Relaxed structures from a DFT study of N on Si's site near the interface of SiO2 on the polar faces of 4H-SiC

They can include metastable forms and reference structures, such as a clean host or a free molecule. Learned potentials proposed many of the starting structures, and made any amorphous part.

A periodic cell (C91H8NO63Si119, net moment 1 μB), relaxed in r2SCAN:
282
Lattice="11.0972 0 0 -0.4268 11.089 0 -0.8096 0.6209 25.9901" pbc="T T T"
C 4.073 4.716 0.509
C 4.915 1.679 0.649
C 6.296 7.016 0.623
C 3.184 7.653 0.607
C 8.143 8.898 0.632
C 7.948 1.07 0.719
C 10.778 0.131 0.781
C 1.855 2.416 0.769
C 9.951 3.175 0.843
C 7.029 3.947 0.775
C 0.943 5.348 0.751
C 0.146 8.32 0.756
C 5.268 9.873 0.762
C 2.284 10.586 0.752
N 7.661 7.515 0.969
Si 3.612 2.943 1.238
Si 2.721 5.894 1.185
Si 6.993 10.343 1.246
Si 6.589 2.212 1.346
Si 5.784 5.212 1.292
Si 10.575 6.631 1.263
Si 4.876 8.147 1.31
Si 1.865 8.827 1.325
Si 1.424 0.681 1.385
Si 0.58 3.635 1.404
Si 9.928 9.46 1.371
Si 3.998 11.084 1.357
Si 9.6 1.433 1.514
Si 8.635 4.526 1.501
C 8.524 6.719 1.792
C 2.778 5.845 3.126
C 6.604 2.142 3.231
C 3.626 2.905 3.162
C 5.761 5.123 3.193
C -0.202 6.544 3.234
C 4.918 8.06 3.183
C 1.916 8.795 3.212
C 10.002 9.49 3.249
C 7.056 10.283 3.157
C 4.037 11.034 3.231
C 1.467 0.666 3.26
C 9.605 1.375 3.341
C 0.625 3.606 3.28
C 8.738 4.316 3.341
C 8.024 7.179 3.257
Si 6.18 0.409 3.845
Si 5.32 3.385 3.836
Si 2.346 4.129 3.824
Si 4.468 6.336 3.816
Si 1.494 7.048 3.813
Si 6.668 8.504 3.765
Si 3.624 9.296 3.844
Si 3.188 1.178 3.853
Si 0.215 1.895 3.927
Si 8.31 2.606 3.914
Si 10.462 4.849 3.904
Si 7.461 5.542 3.93
Si 9.661 7.764 3.919
Si 0.628 10.014 3.865
Si 8.745 10.73 3.887
C 6.187 0.396 5.74
C 5.327 3.369 5.741
C 2.357 4.116 5.737
C 4.473 6.33 5.722
C 1.507 7.06 5.731
C 6.632 8.529 5.689
C 3.629 9.287 5.742
C 3.197 1.163 5.756
C 0.212 1.886 5.801
C 8.308 2.608 5.79
C 10.457 4.84 5.787
C 7.451 5.57 5.797
C 9.62 7.794 5.797
C 0.638 10.018 5.764
C 8.743 10.737 5.771
Si 4.914 8.05 6.35
Si 1.494 0.657 6.402
Si 9.593 1.376 6.394
Si 6.597 2.119 6.38
Si 3.625 2.883 6.386
Si 0.653 3.619 6.388
Si 8.746 4.339 6.394
Si 5.738 5.096 6.379
Si 2.776 5.837 6.376
Si -0.19 6.564 6.386
Si 7.895 7.308 6.371
Si 1.924 8.781 6.376
Si 10.032 9.518 6.405
Si 7.037 10.251 6.375
Si 4.052 11.011 6.38
C 7.879 7.322 8.247
C 1.493 0.658 8.293
C 9.591 1.377 8.266
C 6.591 2.113 8.264
C 3.626 2.875 8.287
C 0.658 3.616 8.268
C 8.746 4.342 8.268
C 5.735 5.098 8.258
C 2.773 5.832 8.28
C -0.194 6.569 8.261
C 4.907 8.053 8.254
C 1.923 8.786 8.273
C 10.028 9.527 8.289
C 7.029 10.262 8.275
C 4.049 11.008 8.281
Si 7.004 3.844 8.848
Si 9.179 6.102 8.839
Si 7.886 0.902 8.916
Si 4.893 1.639 8.942
Si 1.923 2.389 8.929
Si 10.054 3.093 8.863
Si 4.043 4.598 8.926
Si 1.069 5.335 8.92
Si 6.179 6.821 8.894
Si 3.205 7.556 8.912
Si 0.214 8.29 8.907
Si 8.312 9.035 8.909
Si 5.324 9.772 8.917
Si 2.345 10.511 8.914
Si -0.649 11.255 8.917
C 10.062 3.085 10.724
C 6.994 3.838 10.7
C 9.173 6.11 10.689
C 7.887 0.911 10.83
C 1.919 2.399 10.837
C 4.047 4.599 10.834
C 1.063 5.333 10.831
C 6.176 6.821 10.793
C 3.205 7.559 10.823
C 0.206 8.287 10.8
C 8.306 9.037 10.806
C 5.321 9.774 10.827
C 2.338 10.514 10.806
C -0.656 11.265 10.809
C 4.889 1.64 10.873
Si 8.742 4.345 11.116
Si 1.483 0.665 11.418
Si 5.78 5.083 11.402
Si -0.247 6.553 11.41
Si 7.892 7.291 11.402
Si 1.908 8.79 11.426
Si 10.024 9.534 11.408
Si 7.029 10.27 11.449
Si 9.596 1.415 11.462
Si 6.615 2.153 11.46
Si 3.61 2.891 11.509
Si 0.615 3.612 11.467
Si 2.774 5.836 11.464
Si 4.911 8.052 11.471
Si 4.032 10.988 11.485
C 8.746 4.331 12.841
C 1.484 0.669 13.276
C 5.822 5.073 13.285
C -0.278 6.527 13.315
C 7.907 7.264 13.301
C 1.886 8.789 13.302
C 10.023 9.55 13.28
C 7.027 10.272 13.341
C 9.59 1.444 13.441
C 6.626 2.168 13.396
C 0.572 3.618 13.42
C 2.79 5.852 13.371
C 4.925 8.048 13.418
C 4.026 10.972 13.41
C 3.59 2.913 13.474
Si 7.643 5.431 13.816
Si 8.362 2.871 13.897
Si 10.203 4.785 13.868
Si 4.559 6.292 13.936
Si 1.428 7.066 13.91
Si 9.602 7.808 13.868
Si 0.625 10.037 13.897
Si 8.736 10.77 13.943
Si 6.174 0.42 13.977
Si 3.17 1.139 13.973
Si 0.231 1.867 14.001
Si 5.354 3.405 13.976
Si 6.667 8.52 13.979
Si 3.562 9.209 14.044
Si 2.252 4.188 14.054
C 8.726 4.399 15.167
H 1.269 7.145 15.356
O 9.54 7.944 15.501
O 0.674 10.206 15.545
O 6.056 0.431 15.595
O 2.96 1.02 15.606
O 5.511 3.619 15.611
O 4.786 6.159 15.569
O 6.989 8.563 15.615
O 8.738 10.518 15.578
O 0.428 1.656 15.664
O 1.991 4.476 15.671
O 3.326 8.938 15.664
Si 8.488 9.008 16.149
Si 1.53 0.543 16.228
H 8.707 4.44 16.252
Si 5.178 4.908 16.535
H 10.385 1.75 17.102
Si 2.39 5.128 17.11
O 2.438 6.744 17.112
Si 3.066 8.244 17.123
Si 6.201 0.762 17.154
O 7.429 1.797 17.326
O 3.87 4.56 17.423
O 4.861 1.484 17.734
O 6.264 5.284 17.668
O 8.747 8.967 17.719
O 4.524 8.186 17.806
O 1.208 11.509 17.831
O 6.048 10.425 17.892
O 9.996 1.539 17.963
O 2.064 9.103 18.068
O 1.481 4.58 18.332
Si 8.589 2.169 18.39
O 8.711 3.791 18.526
O 8.935 6.492 18.718
Si 5.558 9.078 18.654
Si 1.45 10.325 18.938
Si 8.376 7.998 18.955
Si 4.532 2.232 19.14
O 6.764 8.081 19.059
O 2.969 2.611 19.3
Si 5.864 5.049 19.263
O 5.466 3.495 19.429
Si 8.683 5.087 19.5
Si 1.854 3.713 19.666
H 4.813 5.948 19.73
O 0.035 10.026 19.65
O 8.139 1.479 19.786
O 4.83 9.553 20.005
O 7.207 5.241 20.148
O 0.5 3.008 20.215
O 2.475 10.675 20.162
O 4.955 1.163 20.268
O 9.028 8.595 20.294
O 9.772 4.875 20.668
Si 4.024 10.776 20.66
Si 10.068 9.709 20.825
O 2.397 4.678 20.882
Si 8.639 1.184 21.286
Si -0.541 3.612 21.319
O 9.217 10.998 21.315
O 9.501 2.481 21.76
O 0.99 6.712 21.766
O -0.25 9.06 22.09
O 7.311 0.949 22.209
Si 1.619 5.272 22.184
O 4.451 10.712 22.221
O 0.389 4.233 22.517
Si 0.177 7.676 22.783
Si 5.57 11.552 23.049
O 9.955 6.883 23.319
O 2.53 5.548 23.494
O 5.204 1.595 23.855
O 1.17 7.948 24.035
O 4.105 3.744 24.237
O 8.804 4.583 24.166
O 6.754 8.216 24.176
O 3.956 8.261 24.226
O 5.066 6.037 24.297
O 2.356 10.165 24.327
O 8.649 10.479 24.346
O 6.089 10.614 24.25
O -0.045 11.307 24.341
O 2.599 1.629 24.371
O 9.768 2.148 24.381
Si 3.663 5.222 24.61
Si 9.685 5.919 24.589
Si 5.346 7.571 24.72
Si 2.453 8.61 24.75
Si 7.287 9.679 24.749
Si 4.053 2.246 24.759
Si 10.022 0.628 24.911
Si 1.464 11.366 24.903
Si 8.775 3.233 25.098
O 7.44 2.196 25.326
O 0.039 5.593 25.298
H 0.961 3.056 25.664
H 6.296 4.56 25.675
H -0.67 8.95 25.65
H 4.429 10.499 25.66
O 8.914 6.705 25.776

A periodic cell (C91H8NO63Si119, charge -1), relaxed in r2SCAN:
282
Lattice="11.0972 0 0 -0.4268 11.089 0 -0.8096 0.6209 25.9901" pbc="T T T"
O 9.648 5.681 0.047
C 3.995 4.575 0.473
C 4.919 1.591 0.647
C 3.239 7.589 0.641
C 7.975 0.973 0.732
C 6.942 3.817 0.675
C 6.21 6.691 0.679
C 10.85 0.116 0.776
C 1.855 2.367 0.765
C 9.963 3.083 0.772
C 0.956 5.327 0.791
C 0.204 8.306 0.763
C 5.337 9.762 0.807
C 2.326 10.535 0.76
C 8.321 8.852 0.853
N 7.622 6.373 1.089
Si 3.598 2.861 1.223
Si 8.527 4.647 1.155
Si 2.738 5.837 1.185
Si 6.604 2.125 1.317
Si 5.652 5.036 1.273
Si 10.65 6.662 1.348
Si 1.926 8.784 1.335
Si 7.073 10.243 1.303
Si 1.46 0.649 1.378
Si 0.56 3.589 1.379
Si 4.978 8.011 1.357
Si 10.013 9.498 1.397
Si 4.051 10.998 1.361
Si 9.632 1.399 1.485
C 8.384 7.43 1.659
C 8.75 4.452 3.109
C 2.781 5.847 3.129
C 6.613 2.168 3.207
C 3.635 2.903 3.153
C 5.739 5.118 3.172
C -0.205 6.6 3.246
C 7.983 7.444 3.205
C 4.928 8.073 3.233
C 1.938 8.807 3.225
C 7.062 10.337 3.205
C 4.061 11.038 3.24
C 1.495 0.681 3.26
C 9.62 1.417 3.32
C 0.625 3.622 3.259
C 10.054 9.554 3.275
Si 7.475 5.68 3.74
Si 6.2 0.449 3.847
Si 3.209 1.186 3.844
Si 8.325 2.704 3.798
Si 5.332 3.403 3.82
Si 2.351 4.134 3.804
Si 10.448 4.885 3.827
Si 4.476 6.345 3.814
Si 1.509 7.071 3.814
Si 6.646 8.598 3.824
Si 0.228 1.915 3.905
Si 9.644 7.843 3.915
Si 3.643 9.305 3.854
Si 0.66 10.043 3.876
Si 8.759 10.778 3.89
C 6.196 0.439 5.745
C 8.32 2.677 5.715
C 5.335 3.4 5.727
C 2.363 4.139 5.724
C 10.457 4.875 5.733
C 7.468 5.638 5.686
C 4.477 6.358 5.723
C 1.516 7.086 5.731
C 6.621 8.586 5.734
C 3.21 1.188 5.753
C 0.224 1.913 5.785
C 9.627 7.838 5.793
C 3.635 9.317 5.755
C 0.655 10.049 5.776
C 8.751 10.779 5.776
Si 6.615 2.165 6.346
Si 8.743 4.399 6.329
Si 5.765 5.136 6.327
Si 7.896 7.35 6.344
Si 1.507 0.688 6.393
Si 9.596 1.428 6.356
Si 3.636 2.911 6.369
Si 0.653 3.651 6.354
Si 2.785 5.859 6.364
Si -0.189 6.595 6.358
Si 4.915 8.082 6.358
Si 1.934 8.809 6.377
Si 10.042 9.558 6.398
Si 7.041 10.298 6.383
Si 4.063 11.042 6.377
C 9.593 1.417 8.243
C 6.606 2.149 8.244
C 0.662 3.649 8.246
C 8.749 4.382 8.226
C 5.753 5.131 8.227
C -0.188 6.597 8.244
C 7.885 7.351 8.232
C 1.5 0.69 8.289
C 3.635 2.904 8.277
C 2.781 5.859 8.273
C 4.909 8.081 8.263
C 1.929 8.813 8.277
C 10.034 9.56 8.287
C 7.035 10.299 8.283
C 4.056 11.038 8.282
Si 10.055 3.131 8.833
Si 7.015 3.879 8.822
Si 9.183 6.132 8.816
Si 7.894 0.939 8.903
Si 4.906 1.67 8.924
Si 1.929 2.422 8.912
Si 4.059 4.627 8.902
Si 1.074 5.363 8.901
Si 6.187 6.848 8.878
Si 3.21 7.582 8.909
Si 0.219 8.318 8.895
Si 8.317 9.065 8.896
Si 5.33 9.801 8.915
Si 2.352 10.54 8.909
Si -0.646 11.291 8.9
C 10.066 3.112 10.705
C 7.002 3.864 10.682
C 9.179 6.134 10.673
C 7.894 0.938 10.824
C 1.924 2.425 10.827
C 4.057 4.624 10.82
C 1.069 5.356 10.819
C 6.183 6.844 10.785
C 3.21 7.582 10.822
C 0.21 8.311 10.793
C 8.311 9.061 10.8
C 5.326 9.799 10.828
C 2.343 10.54 10.805
C -0.652 11.293 10.8
C 4.898 1.665 10.864
Si 8.748 4.37 11.102
Si 1.487 0.692 11.411
Si 9.602 1.442 11.45
Si 6.622 2.179 11.446
Si 5.788 5.107 11.388
Si -0.241 6.575 11.394
Si 7.898 7.314 11.386
Si 1.913 8.814 11.419
Si 10.029 9.559 11.396
Si 7.035 10.296 11.443
Si 3.617 2.915 11.494
Si 0.618 3.635 11.451
Si 2.781 5.857 11.451
Si 4.918 8.073 11.463
Si 4.037 11.013 11.479
C 8.751 4.35 12.829
C 1.488 0.689 13.275
C 5.828 5.091 13.276
C -0.272 6.544 13.302
C 7.914 7.283 13.289
C 1.891 8.807 13.3
C 10.028 9.571 13.272
C 7.031 10.293 13.341
C 9.595 1.463 13.44
C 6.632 2.188 13.387
C 0.575 3.634 13.413
C 2.796 5.868 13.363
C 4.931 8.064 13.416
C 4.029 10.991 13.41
C 3.594 2.929 13.467
Si 7.649 5.45 13.804
Si 8.367 2.89 13.887
Si 10.208 4.804 13.856
Si 4.565 6.306 13.931
Si 1.433 7.082 13.899
Si 9.61 7.826 13.851
Si 0.63 10.055 13.892
Si 8.741 10.787 13.942
Si 6.176 0.442 13.974
Si 3.171 1.156 13.976
Si 0.235 1.883 14.006
Si 5.359 3.422 13.966
Si 2.257 4.204 14.041
Si 6.674 8.536 13.97
Si 3.567 9.224 14.043
C 8.731 4.417 15.156
H 1.274 7.155 15.347
O 9.553 7.953 15.485
O 0.68 10.215 15.543
O 6.041 0.464 15.593
O 2.957 1.034 15.613
O 5.514 3.624 15.604
O 4.79 6.163 15.566
O 7 8.567 15.607
O 8.745 10.522 15.579
O 0.428 1.659 15.674
O 1.994 4.483 15.66
O 3.335 8.942 15.666
Si 8.499 9.008 16.143
Si 1.531 0.545 16.243
H 8.712 4.456 16.243
Si 5.179 4.91 16.531
H 10.35 1.713 17.136
Si 2.39 5.123 17.102
O 2.44 6.741 17.109
Si 3.076 8.239 17.123
Si 6.19 0.743 17.163
O 7.402 1.791 17.356
O 3.87 4.557 17.416
O 6.263 5.275 17.67
O 8.77 8.933 17.712
O 4.846 1.414 17.798
O 4.532 8.17 17.81
O 6.079 10.389 17.845
O 1.207 11.483 17.849
O 9.962 1.474 17.99
O 2.079 9.091 18.077
O 1.475 4.564 18.315
Si 8.561 2.113 18.437
O 8.701 3.733 18.582
Si 5.582 9.063 18.64
O 8.936 6.445 18.718
Si 8.394 7.962 18.947
O 6.781 8.057 19.044
Si 1.475 10.304 18.969
Si 4.523 2.202 19.188
O 2.964 2.614 19.321
Si 5.857 5.027 19.262
O 5.471 3.468 19.415
Si 8.674 5.053 19.526
Si 1.828 3.706 19.662
H 4.798 5.917 19.728
O 0.082 9.976 19.715
O 8.099 1.383 19.811
O 4.88 9.575 19.985
O 0.47 2.987 20.185
O 7.192 5.227 20.156
O 2.518 10.644 20.182
O 9.055 8.548 20.284
O 4.934 1.174 20.358
O 9.756 4.848 20.701
Si 4.065 10.754 20.711
O 2.326 4.691 20.875
Si 10.085 9.647 20.866
Si 8.626 1.102 21.315
Si -0.566 3.556 21.316
O 9.237 10.944 21.326
O 9.465 2.431 21.723
O 0.836 6.621 21.877
Si 1.557 5.208 22.219
O -0.3 8.984 22.16
O 7.339 0.837 22.275
O 4.524 10.607 22.255
O 0.367 4.12 22.532
Si 0.111 7.627 22.92
Si 5.636 11.395 23.16
O 2.503 5.456 23.495
O 9.861 6.92 23.553
O 5.234 1.435 23.936
O 8.841 4.46 24.133
O 1.195 7.903 24.085
O 4.1 3.628 24.19
O 5.043 5.924 24.231
O 9.759 1.995 24.302
O 4.007 8.17 24.273
O 2.414 10.092 24.348
O 6.175 10.447 24.342
O -0.011 11.191 24.346
O 2.607 1.544 24.353
O 6.812 8.053 24.357
O 8.694 10.319 24.435
Si 3.655 5.106 24.588
Si 9.659 5.773 24.686
Si 4.062 2.145 24.768
Si 5.362 7.41 24.816
Si 2.511 8.539 24.792
Si 1.495 11.28 24.912
Si 9.624 11.599 24.917
Si 7.354 9.508 24.959
Si 8.805 3.087 25.072
O 7.47 2.061 25.317
O 0.054 5.587 25.322
H 6.077 4.378 25.575
H 0.971 3.001 25.659
H -0.615 8.956 25.659
H 4.511 10.392 25.706

A periodic cell (C91H8NO63Si119, net moment 1 μB), relaxed in r2SCAN:
282
Lattice="11.0972 0 0 -0.4268 11.089 0 -0.8096 0.6209 25.9901" pbc="T T T"
O 9.757 5.868 0.097
C 4.126 4.693 0.484
C 6.228 7.017 0.547
C 4.946 1.682 0.637
C 3.197 7.651 0.592
C 8.138 8.907 0.64
C 7.964 1.07 0.733
C 7.074 3.97 0.746
C 1.09 5.281 0.729
C 0.166 8.285 0.741
C 2.305 10.577 0.741
C 10.795 0.097 0.768
C 1.89 2.386 0.758
C 9.991 3.146 0.849
C 5.287 9.87 0.763
N 7.597 7.509 0.928
Si 3.644 2.933 1.224
Si 2.824 5.874 1.165
Si 6.625 2.232 1.333
Si 5.821 5.231 1.262
Si -0.19 6.552 1.27
Si 4.89 8.136 1.294
Si 1.898 8.827 1.309
Si 7.016 10.34 1.254
Si 4.026 11.084 1.346
Si 1.439 0.658 1.374
Si 0.618 3.585 1.401
Si 9.913 9.431 1.356
Si 9.624 1.416 1.512
Si 8.664 4.628 1.458
C 8.16 6.703 1.896
C 2.797 5.842 3.112
C 6.618 2.154 3.22
C 3.643 2.904 3.151
C 5.776 5.13 3.18
C -0.21 6.531 3.178
C 4.921 8.067 3.179
C 1.924 8.794 3.197
C 10.009 9.483 3.238
C 7.056 10.293 3.17
C 4.048 11.04 3.223
C 1.479 0.66 3.251
C 9.62 1.371 3.339
C 0.647 3.599 3.273
C 8.757 4.335 3.311
C 7.981 7.219 3.305
Si 6.191 0.421 3.839
Si 3.2 1.178 3.843
Si 5.335 3.395 3.823
Si 2.367 4.125 3.815
Si 4.488 6.342 3.81
Si 1.517 7.051 3.795
Si 6.652 8.527 3.786
Si 3.636 9.3 3.836
Si 0.228 1.886 3.921
Si 8.325 2.617 3.89
Si 10.467 4.826 3.887
Si 7.468 5.548 3.935
Si 9.648 7.766 3.902
Si 0.633 10.012 3.854
Si 8.747 10.728 3.884
C 6.193 0.404 5.736
C 3.204 1.165 5.747
C 5.334 3.373 5.732
C 2.367 4.117 5.727
C 4.481 6.334 5.718
C 1.508 7.057 5.709
C 6.63 8.54 5.705
C 3.633 9.29 5.735
C 0.221 1.887 5.794
C 8.318 2.614 5.774
C 10.467 4.844 5.769
C 7.457 5.566 5.801
C 9.63 7.789 5.78
C 0.643 10.018 5.754
C 8.75 10.736 5.768
Si 1.502 0.657 6.394
Si 9.599 1.378 6.384
Si 6.606 2.125 6.37
Si 3.634 2.884 6.378
Si 0.663 3.619 6.378
Si 8.753 4.34 6.387
Si 5.743 5.096 6.376
Si 2.784 5.836 6.365
Si -0.185 6.563 6.377
Si 7.897 7.309 6.364
Si 4.917 8.055 6.351
Si 1.929 8.783 6.364
Si 10.038 9.517 6.396
Si 7.039 10.258 6.377
Si 4.058 11.015 6.374
C 7.885 7.324 8.241
C 1.498 0.658 8.285
C 9.596 1.379 8.258
C 6.597 2.117 8.256
C 3.631 2.876 8.28
C 0.663 3.618 8.258
C 8.754 4.343 8.261
C 5.738 5.1 8.255
C 2.776 5.834 8.27
C -0.189 6.57 8.251
C 4.909 8.056 8.253
C 1.926 8.785 8.263
C 10.032 9.526 8.281
C 7.033 10.268 8.275
C 4.053 11.01 8.275
Si 7.009 3.847 8.842
Si 9.183 6.104 8.832
Si 7.89 0.906 8.911
Si 4.899 1.642 8.935
Si 1.928 2.39 8.921
Si 10.059 3.094 8.856
Si 4.047 4.599 8.919
Si 1.073 5.336 8.912
Si 6.183 6.823 8.889
Si 3.208 7.557 8.907
Si 0.218 8.291 8.9
Si 8.315 9.038 8.903
Si 5.327 9.775 8.914
Si 2.349 10.511 8.907
Si -0.646 11.256 8.908
C 10.065 3.085 10.718
C 6.997 3.84 10.694
C 9.175 6.112 10.682
C 7.89 0.913 10.826
C 1.921 2.399 10.83
C 4.048 4.601 10.828
C 1.065 5.334 10.823
C 6.179 6.823 10.789
C 3.206 7.56 10.818
C 0.207 8.287 10.792
C 8.308 9.039 10.801
C 5.322 9.776 10.824
C 2.34 10.515 10.799
C -0.654 11.265 10.801
C 4.892 1.641 10.868
Si 8.745 4.346 11.11
Si 1.485 0.666 11.412
Si 5.782 5.085 11.396
Si -0.244 6.554 11.404
Si 7.894 7.292 11.396
Si 1.91 8.791 11.42
Si 10.026 9.534 11.402
Si 7.031 10.272 11.446
Si 9.599 1.416 11.456
Si 6.617 2.155 11.455
Si 3.612 2.892 11.504
Si 0.617 3.612 11.46
Si 2.776 5.836 11.459
Si 4.913 8.053 11.466
Si 4.033 10.989 11.48
C 8.747 4.332 12.835
C 1.484 0.669 13.271
C 5.822 5.074 13.28
C -0.277 6.527 13.308
C 7.908 7.265 13.296
C 1.886 8.79 13.296
C 10.023 9.551 13.273
C 7.026 10.274 13.338
C 9.59 1.444 13.435
C 6.626 2.17 13.392
C 0.573 3.618 13.414
C 2.79 5.852 13.366
C 4.925 8.048 13.414
C 4.025 10.973 13.405
C 3.589 2.912 13.471
Si 7.644 5.431 13.811
Si 8.363 2.872 13.892
Si 10.204 4.785 13.862
Si 4.558 6.292 13.932
Si 1.428 7.067 13.903
Si 9.603 7.809 13.862
Si 0.624 10.037 13.891
Si 8.736 10.771 13.939
Si 6.171 0.423 13.974
Si 3.167 1.138 13.973
Si 0.231 1.866 13.996
Si 5.353 3.406 13.973
Si 2.252 4.188 14.048
Si 6.667 8.521 13.974
Si 3.561 9.21 14.039
C 8.728 4.399 15.161
H 1.268 7.146 15.35
O 9.541 7.944 15.495
O 0.669 10.204 15.54
O 6.039 0.441 15.591
O 2.953 1.017 15.606
O 5.508 3.62 15.607
O 4.781 6.157 15.565
O 6.989 8.563 15.611
O 8.739 10.518 15.574
O 0.424 1.654 15.66
O 1.985 4.476 15.665
O 3.32 8.938 15.659
Si 8.488 9.007 16.144
Si 1.521 0.539 16.228
H 8.709 4.441 16.247
Si 5.171 4.907 16.533
H 10.368 1.751 17.093
Si 2.381 5.126 17.105
O 2.433 6.742 17.107
Si 3.057 8.243 17.117
Si 6.181 0.772 17.152
O 7.41 1.808 17.32
O 3.861 4.556 17.418
O 4.842 1.492 17.741
O 6.253 5.284 17.668
O 8.748 8.962 17.715
O 4.514 8.189 17.802
O 1.187 11.498 17.833
O 6.035 10.432 17.882
O 9.978 1.538 17.952
O 2.053 9.097 18.064
O 1.466 4.582 18.326
Si 8.572 2.168 18.384
O 8.699 3.787 18.534
Si 5.55 9.082 18.646
O 8.927 6.485 18.716
Si 8.366 7.992 18.947
Si 1.438 10.314 18.941
O 6.755 8.082 19.044
Si 4.515 2.239 19.149
O 2.956 2.636 19.325
Si 5.851 5.053 19.262
O 5.457 3.498 19.433
Si 8.669 5.085 19.505
Si 1.826 3.73 19.672
H 4.798 5.951 19.725
O 0.037 9.996 19.676
O 8.119 1.467 19.773
O 4.827 9.558 19.999
O 7.192 5.249 20.149
O 0.475 3.009 20.211
O 2.468 10.671 20.158
O 4.937 1.167 20.273
O 9.011 8.583 20.293
O 9.75 4.871 20.683
Si 4.016 10.776 20.66
Si 10.047 9.694 20.834
O 2.326 4.72 20.888
Si 8.617 1.169 21.273
Si -0.568 3.596 21.321
O 9.205 10.994 21.298
O 9.467 2.47 21.752
O 0.839 6.675 21.857
O -0.324 9.047 22.133
O 7.295 0.927 22.194
Si 1.556 5.261 22.218
O 4.437 10.702 22.22
O 0.352 4.188 22.541
Si 0.092 7.686 22.872
Si 5.568 11.526 23.05
O 2.501 5.538 23.502
O 9.856 6.978 23.534
O 5.219 1.579 23.857
O 1.139 7.967 24.07
O 4.103 3.729 24.197
O 8.786 4.587 24.216
O 5.068 6.021 24.212
O 3.933 8.229 24.15
O 6.766 8.197 24.172
O 6.093 10.586 24.241
O 2.373 10.163 24.313
O 8.656 10.471 24.324
O -0.031 11.294 24.333
O 2.611 1.624 24.367
O 9.782 2.139 24.37
Si 3.68 5.21 24.575
Si 4.068 2.24 24.749
Si 9.675 5.874 24.698
Si 5.331 7.555 24.672
Si 2.464 8.606 24.733
Si 7.298 9.663 24.76
Si 10.03 0.612 24.895
Si 1.478 11.359 24.892
Si 8.791 3.203 25.121
O 7.461 2.174 25.329
O 0.086 5.576 25.282
H 6.312 4.568 25.643
H -0.65 8.926 25.635
H 0.987 3.03 25.655
H 4.46 10.497 25.66
